DFT results

compound	space group	theory	magnetic moment [μB/atom]	lab value
SrPtNpO6	P-31c	r²SCAN	0.11	-
SrCo2SbF8	P-1	r2SCAN+U	0.42	-
4H-strontium manganite	-	r2SCAN+U	0.00	-
V3FeGa2	Cmmm	r²SCAN	0.00	-
MnTi2Te6	P-3m1	r2SCAN+rVV10	0.35	-
La8Co2Rh3	C2/m	r²SCAN	0.00	-
LuNi2O4	Fd-3m	r2SCAN+U	0.43	-
Sc5ZrAu6	Immm	r²SCAN	0.00	-
FeNiGaAl	Pmmm	r²SCAN	0.00	-
Ac3PtO6	P2/m	r²SCAN	0.00	-
Ta4FeAl	P4/mcc	r²SCAN	0.00	-
Mg2MnPt3	Cmmm	r²SCAN	0.00	-
Tl3Y2CrS6	C2/m	r²SCAN	0.00	-
PtAuF6	C2/c	r²SCAN	0.12	-
Hf	Fmm2	r²SCAN	0.14	-
CrFe14Zn	Cmmm	r²SCAN	2.09	-
Ru2CrSn	Fm-3m	r²SCAN	0.00	-
LiMn(AsO4)(CO3)	P21	r2SCAN+U	0.00	-
NpMoO4(OH)2	P-1	r²SCAN	0.30	-
KU2(PO4)3	R-3c	r2SCAN+U	0.22	-
LaCr4Al8	I4/mmm	r²SCAN	0.00	-
V3Ni6Al	P21/m	r²SCAN	0.00	-
Sr6Ca2MnFe7O24	Cmm2	r2SCAN+U	0.78	-
AgCu6VMo5O24	P1	r²SCAN	0.00	-
Mn3GaN (manganese gallium nitride)	Pm-3m	r²SCAN	0.70	-
Mn2OCl2	Fddd	r2SCAN+U	0.00	-
C7H17EuO11	P-1	r2SCAN+rVV10	0.17	-
LiFeHP2O7	P-1	r2SCAN+U	0.00	-
GdHSe	P-6m2	r²SCAN	0.00	-
Y2IrO6	P21/c	r²SCAN	0.00	-
CrAs (chromium arsenide)	P63/mmc	r²SCAN	0.00	CrAs (zincblende, F-43m): saturation moment per atom 1.5 μB (film, 300 K, epitaxial on GaAs(001), field in plane, SQUID magnetometry)
MgGaF6	Fm-3m	r²SCAN	0.12	-